Simulation summary

MnP-type PdSi(110) (Pnma, orthorhombic), 8.7 Å slab by r2SCAN+SOC → DOS within ~0.2 eV of E_F 0.287 states/eV per atom
intermetallic BaSr₂Zn₄(100) (Immm, orthorhombic), 11.0 Å slab by r²SCAN → workfunction 2.89 eV
BaCaCdAs₂ (barium calcium cadmium arsenide) (Cmc2₁, orthorhombic), (010)-oriented surface, 8.8 Å slab by HISS → conduction band minimum below the vacuum level 1.58 eV
Hf₅S₂Se₆Te₂ (P3m1, trigonal) by r2SCAN+D3(BJ) → DOS within ~0.4 eV of E_F 0.173 states/eV per atom
InAl4As2Sb3 (Cm), (010) surface, 6.4 Å film by rMS-RPBEl → calculated E_g 0.31 eV
Mn2Fe4Ni (R-3m) by PBEsol+DMFT → max. long-lived d moment (PM state) 0.683 μ_B, maximum equal-time d-shell moment 2.171 μ_B, mass enhancement m*/m 1.825
YLuO₃ (yttrium lutetium oxide) (Cm, monoclinic), Ti_Lu (site 2 of 3), 1/6 substitution by PET-OMat-S (machine-learned potential) → ΔE_sub 2.58 eV
SnIn₂Pd₅CuSb (Pm, monoclinic) by PBEsol → DOS within ~0.4 eV of E_F 0.415 states/eV per atom, ΔH_mix relative to Cu₆In₂SnSb (Pmm2) and Pd₆In₂SnSb (Pmm2) -19.44 meV/atom